r2SCAN run on zinc-blende GaAs, (110) face, 6.1-Å-thick slab finished: surface formation energy = 0.77 J/m2; vs observed: surface energy = 0.76 J/m² (single crystal, (110) face, double cantilever beam)